Computed values

We ran PBE on tetragonal AlCuLa2 (space group P4/mmm) (under uniaxial strain of -1% in the [001] direction) and found that its average strain perpendicular to the loading direction is 0.378 %.
When trigonal ordered Sn0.375Ge0.375Si0.25 (space group P3m1) ((11-20) plane strained biaxially by -0.5%) is calculated with r²SCAN, the electronic density of states near the Fermi level (within about 0.2 eV) is 0.037 states/eV per atom.
When hexagonal V2CuAuSe4 (space group P-6m2) is calculated with PBEsol, the calculated band gap is 0.00 eV.
When trigonal bismuth monotelluride (BiTe) (space group P-3m1) ((0001) plane strained biaxially by -1.2%) is calculated with LDA, the E(ε) − E(0) is 2.173 meV per atom and the mean biaxial stress (tension positive) is -0.882 GPa.
We ran PBE on tetragonal GaIn2Sb3 (space group I-4m2) and found that its volume is 34.3 Å^3/atom.
We ran HSE06 on YAlO3 (space group R-3c) and found that its calculated band gap is 6.75 eV.
We ran PET-OMat-S (machine-learned potential) on tetragonal NiCoFe2 (space group P4/mmm) (under uniaxial strain of -2.25% in the [100] direction) and found that its volume is 11.3 Å^3/atom.
We ran CHGNet 0.3.0 (machine-learned potential) on tetragonal Ga2InAs3 (space group I-4m2) (+1.6% biaxial strain parallel to (001), zero out-of-plane strain) (remark: without LO-TO splitting) and found that its highest-frequency Γ mode without LO–TO splitting is 169 cm⁻¹.